DFT results

MEAM (force field) predicts that Co4FeMn5 (#123) has a bulk modulus K of 172 GPa.
MACE-MPA-0 (machine-learned potential) predicts that Rb5AgO2Te (P4/mmm) has a bulk modulus K of 20 GPa.